First-principles data

Calculations on Sc3RhCo2 (space group #139) with PBEsol+DMFT yield a largest lasting moment of a d shell in the paramagnet of 0.266 μB, a largest instantaneous moment of a d shell of 1.440 μB and a mass enhancement of the quasiparticles of 1.464.
With PBEsol+DMFT, we obtain for Co4Cu3 (space group #139) a largest lasting moment of a d shell in the paramagnet of 0.834 μB, a largest instantaneous moment of a d shell of 1.609 μB and a mass enhancement of the quasiparticles of 2.379.
With PBEsol+DMFT, we obtain for Hf4Fe3Pt (space group #123) a largest lasting moment of a d shell in the paramagnet of 0.284 μB, a largest instantaneous moment of a d shell of 1.683 μB and a mass enhancement of the quasiparticles of 1.272.
Calculations on RuPtAl2 (space group #47) (33% unlike-species pairs, P4/mmm ordering) with PBEsol+DMFT yield a largest lasting moment of a d shell in the paramagnet of 0.058 μB, a largest instantaneous moment of a d shell of 1.345 μB and a mass enhancement of the quasiparticles of 1.034.
Calculations on Hf2TaFe4Ge4 (space group Immm) with PBEsol+DMFT yield a largest lasting moment of a d shell in the paramagnet of 0.571 μB, a largest instantaneous moment of a d shell of 1.808 μB and a mass enhancement of the quasiparticles of 1.593.
With PBEsol+DMFT, we obtain for TiB (space group Pnma) (-2.4% biaxial strain in the (010) plane) a largest lasting moment of a d shell in the paramagnet of 0.083 μB, a largest instantaneous moment of a d shell of 1.578 μB and a mass enhancement of the quasiparticles of 1.143.
Calculations on Y3CuSe6 (space group #2) with PBEsol+DMFT yield a largest lasting moment of a d shell in the paramagnet of 0.021 μB, a largest instantaneous moment of a d shell of 0.501 μB and a mass enhancement of the quasiparticles of 1.004.
Calculations on In2PbFeCl6 (space group #148) (-1.6% strain applied along the [11-20] axis) with PBEsol+DMFT yield a largest lasting moment of a d shell in the paramagnet of 3.833 μB and a largest instantaneous moment of a d shell of 3.856 μB.